Computed values

Within MS1, Ru2SrS4O2 in C2 is found to have a DOS within ~0.2 eV of EF of 0.484 states/eV per atom. Within MACE-MPA-0 (machine-learned potential), Sr2Ba2AsSbI2 in P2/m (cell parameters taken from Ba2Sr2AsSbBr2) is found to have a lowest zone-center optical phonon frequency (negative if imaginary) of 27.10 cm⁻¹. Be2Au in Fd-3m (on the lattice of Be2Cu) was studied in DFT (PBEsol), where its electron-phonon mass enhancement parameter λ equals 0.217 and its electron MFP at 300 K equals 27.68 nm. TaTlF6 in R-3m was studied in DFT (PBEsol), where its lowest zone-center optical phonon frequency (negative if imaginary) equals -28.80 cm⁻¹. Within DFT (PBEsol), CaSrOTe in P63mc is found to have a conduction-band effective mass of 0.33 mₑ. Within r2SCAN meta-GGA, Sc2RbCl7 in Cmmm (under biaxial strain of +1.5% in the (001) plane) is found to have a V/N of 27 Å^3/atom. Hf3ZrSn2 in P-4m2 (-1.5% biaxial strain in the (001) plane, other dimensions held) was studied in PET-OMat-S (machine-learned potential) (remark: without LO-TO splitting), where its highest phonon wavenumber at q = 0 (without LO–TO splitting) equals 223 cm⁻¹. CdHgSe2 in Pmc21 was studied in B3PW91, where its computed VBM–CBM gap equals 1.0 eV.